Computed values

Ca3PIBr2 in P4/mmm by DFT-PBEsol => B_0 38 GPa